Calculated properties

formula	symmetry	system	method	remark	result
Pd4Ag5Sn3	P3m1	Bi substituting for Sn (next to 6 Ag and 6 Sn), 1 in 12	HSE	-	density of states within about 0.4 eV of the Fermi level 0.272 states/eV per atom
hexagonal Ca1 In2	P63/mmc	-	vdW-DF	doubtful: it includes the strain energy of another functional's geometry	formation energy -0.4 eV/atom
monoclinic Hf4 N1 O1	P21/c	-	GGA-PBEsol	-	bulk modulus 189 GPa
tetragonal Co1 Mo2 Ni1	I4/mmm	-	GGA-PBEsol	-	magnetic moment 0.1 μB/atom
FeCo2Ni2	R-3m	-	SevenNet-l3i5 (machine-learned potential)	without LO-TO splitting	highest zone-center phonon 370 cm-1
BeAg2SnS4	I-4	(100) surface, 14.1 Å film	LDA	doubtful: it includes the strain energy of another functional's geometry	surface energy 0.9 J/m2
triclinic Ge13 Sn1	P1	neutral vacant Ge site (site 2 of 13), Sn-rich case, periodic cell with 28 atoms	r²SCAN+rVV10	-	formation energy 2.7 eV
CsKCdPb	Ama2	-	r²SCAN	-	lattice constant a 6.836 Å; lattice constant b 8.878 Å; lattice constant c 11.55 Å
hexagonal lithium peroxide	P63/mmc	Bi substituting for Li (site 2 of 2), 1 out of 16	r²SCAN+rVV10	doubtful: the moment doesn't fit the electron count, so bands are partly filled on this k-mesh	net spin moment of the cell 0.738 μB; largest spin moment on one atom 0.407 μB
Mg2ZrPt9	P4/mmm	-	r²SCAN	-	lattice constant a 3.969 Å; lattice constant c 11.82 Å
trigonal Co1 Cu1 In3	P3m1	-	r²SCAN	-	lattice constant a 4.427 Å; lattice constant c 5.327 Å
monoclinic Au1 Ir1 Ti1	C2/m	(1 0 0) facet, 17.4 Å thick layer	r²SCAN	-	surface energy 2.0 J/m2
palmierite-type Ba3Nb2O8	R-3m	-	HSE	-	calculated widest gap near the Fermi level 6.142 eV; calculated gap between filled and empty levels 6.142 eV
orthorhombic Al1 Ca1 Zn1	Imm2	-	SevenNet-l3i5 (machine-learned potential)	-	shear modulus (Hill average) 18.20 GPa; Young's modulus (Hill average) 47.87 GPa; Poisson's ratio (Hill average) 0.315; longitudinal speed of sound in a polycrystal 4.496 km/s; transverse speed of sound in a polycrystal 2.338 km/s; elastic Debye temperature 277.9 K
tetragonal Ag1 Ni2 Zr2	P4/mbm	(1 0 1) facet, 8.9 Å thick layer	EV93	-	density of states within about 0.2 eV of the Fermi level 0.924 states/eV per atom
cubic Ir3 Rh1	Pm-3m	(1 1 1) facet, 8.8 Å thick layer	r²SCAN	-	work function 5.4 eV